alpha-SnO [P4/nmm], bromine replacing oxygen, with the pure elements as reservoirs | HSE06 (remark: an unsure finite-size correction; not checked against measurements) | formation energy with the Fermi level at midgap 4.25 eV | stable charge state q at midgap EF 1 e | formation energy in the +1 charge state with the Fermi level at the valence band maximum 4.08 eV
MgO [Fm-3m], La on Mg's site, with the pure elements as reservoirs | r²SCAN with HSE06 band edges (remark: not checked against measurements) | formation energy with the Fermi level at midgap 2.20 eV | stable charge state q at midgap EF 1 e
rhombohedral BaTiO3, iron replacing barium, with the pure elements as reservoirs | HSE06 (remark: a hybrid suits this metal reservoir poorly; not checked against measurements) | formation energy with the Fermi level at midgap 4.51 eV | stable charge state q at midgap EF 1 e | formation energy in the +2 charge state with the Fermi level at the valence band maximum 1.25 eV | formation energy in the +1 charge state with the Fermi level at the valence band maximum 2.37 eV | formation energy in the 0 charge state with the Fermi level at the valence band maximum 4.58 eV | formation energy in the -2 charge state with the Fermi level at the valence band maximum 11.74 eV
alpha-AlF3 [R-3c], sodium interstitial, with the pure elements as reservoirs | r²SCAN with HSE06 band edges (remark: a lower state may be missing; not checked against measurements) | formation energy with the Fermi level at midgap -2.14 eV | stable charge state q at midgap EF 1 e
zinc-blende GaP [F-43m], Sb on Ga's site, with the pure elements as reservoirs | rev-vdW-DF2 with HSE06 band edges (remark: not checked against measurements) | formation energy with the Fermi level at midgap 3.02 eV | stable charge state q at midgap EF 1 e
α-GeTe [R3m], Br on Te's site, with the pure elements as reservoirs | HSE06 (remark: not checked against measurements) | formation energy with the Fermi level at midgap 0.23 eV | stable charge state q at midgap EF 1 e | formation energy in the +1 charge state with the Fermi level at the valence band maximum -0.14 eV
AlSb, boron interstitial, with the pure elements as reservoirs | r²SCAN+rVV10 with HSE06 band edges (remark: a lower state may be missing; not checked against measurements) | formation energy with the Fermi level at midgap 4.22 eV | stable charge state q at midgap EF 0.00 e
3C-SiC [F-43m], tellurium replacing carbon, with the pure elements as reservoirs | rev-vdW-DF2 with HSE06 band edges (remark: not converged with the cell's size; an unsure finite-size correction; not checked against measurements) | formation energy with the Fermi level at midgap 5.94 eV | stable charge state q at midgap EF 2 e
gamma-InSe [R3m], interstitial Cu, with the pure elements as reservoirs | rev-vdW-DF2 with HSE06 band edges (remark: a lower state may be missing; not checked against measurements) | formation energy with the Fermi level at midgap 0.94 eV | stable charge state q at midgap EF 1 e
tetragonal HfO2, arsenic replacing oxygen, with the pure elements as reservoirs | rev-vdW-DF2 with HSE06 band edges (remark: not checked against measurements) | formation energy with the Fermi level at midgap 8.35 eV | stable charge state q at midgap EF 5 e
2H-WS2, phosphorus replacing sulfur, with the pure elements as reservoirs | r²SCAN+rVV10 with HSE06 band edges (remark: not checked against measurements) | formation energy with the Fermi level at midgap 1.23 eV | stable charge state q at midgap EF -1 e
GaSb, magnesium interstitial, with the pure elements as reservoirs | rev-vdW-DF2 with HSE06 band edges (remark: an unsure finite-size correction; a lower state may be missing; not checked against measurements) | formation energy with the Fermi level at midgap 1.14 eV | stable charge state q at midgap EF 2 e
bixbyite In2O3, ruthenium interstitial, with the pure elements as reservoirs | r²SCAN with HSE06 band edges (remark: a lower state may be missing; an unsure finite-size correction; not checked against measurements) | formation energy with the Fermi level at midgap 1.18 eV | stable charge state q at midgap EF 3 e
rhombohedral Sb2Te3 [R-3m], iodine replacing tellurium, on the 6c site with 3 Sb neighbours at a mean 3.00 Å, with the pure elements as reservoirs | r²SCAN+rVV10 with HSE06 band edges (remark: an unsure finite-size correction; not checked against measurements) | formation energy with the Fermi level at midgap 0.08 eV | stable charge state q at midgap EF 1 e
α-Ga2O3 [R-3c], Bi on Ga's site, with the pure elements as reservoirs | rev-vdW-DF2 with HSE06 band edges (remark: not checked against measurements) | formation energy with the Fermi level at midgap 3.92 eV | stable charge state q at midgap EF 1 e
cubic ordered In0.75Al0.25As [P-43m], carbon replacing indium, an ordered alloy, with the pure elements as reservoirs | rev-vdW-DF2 with HSE06 band edges (remark: not checked against measurements) | formation energy with the Fermi level at midgap 3.92 eV | stable charge state q at midgap EF 1 e
monoclinic ordered In0.125Al0.875N [Cm], zirconium replacing indium, an ordered alloy, with the pure elements as reservoirs | HSE06 (remark: a lower state may be missing; a hybrid suits this metal reservoir poorly; not checked against measurements) | formation energy with the Fermi level at midgap -3.26 eV | stable charge state q at midgap EF 1 e | formation energy in the +1 charge state with the Fermi level at the valence band maximum -5.53 eV
GaN, silicon replacing nitrogen, with the pure elements as reservoirs | r²SCAN with HSE06 band edges (remark: not checked against measurements) | formation energy with the Fermi level at midgap 6.08 eV | stable charge state q at midgap EF 0.00 e
hexagonal MoTe2, nitrogen replacing tellurium, with the pure elements as reservoirs | HSE06 (remark: not checked against measurements) | formation energy with the Fermi level at midgap 1.24 eV | stable charge state q at midgap EF -1 e | formation energy in the 0 charge state with the Fermi level at the valence band maximum 1.30 eV | formation energy in the -1 charge state with the Fermi level at the valence band maximum 1.85 eV
AlAs, molybdenum interstitial, with the pure elements as reservoirs | r²SCAN with HSE06 band edges (remark: a lower state may be missing; not checked against measurements) | formation energy with the Fermi level at midgap 3.00 eV | stable charge state q at midgap EF 0.00 e
2H-WSe2 [P6_3/mmc], copper replacing tungsten, with the pure elements as reservoirs | HSE06 (remark: a hybrid suits this metal reservoir poorly; not checked against measurements) | formation energy with the Fermi level at midgap 4.71 eV | stable charge state q at midgap EF -1 e | formation energy in the 0 charge state with the Fermi level at the valence band maximum 4.91 eV | formation energy in the -1 charge state with the Fermi level at the valence band maximum 5.47 eV | formation energy in the -2 charge state with the Fermi level at the valence band maximum 6.66 eV
hawleyite (CdS), indium replacing cadmium, with the pure elements as reservoirs | r²SCAN with HSE06 band edges (remark: not checked against measurements) | formation energy with the Fermi level at midgap -0.44 eV | stable charge state q at midgap EF 1 e
wurtzite ZnO [P63mc], Pd on Zn's site, with the pure elements as reservoirs | r²SCAN with HSE06 band edges (remark: not checked against measurements) | formation energy with the Fermi level at midgap 4.14 eV | stable charge state q at midgap EF 1 e
cubic Dy2O3, sodium interstitial, with the pure elements as reservoirs | r²SCAN with HSE06 band edges (remark: a lower state may be missing; the guest's 4f shell is frozen; not checked against measurements) | formation energy with the Fermi level at midgap 0.47 eV | stable charge state q at midgap EF 1 e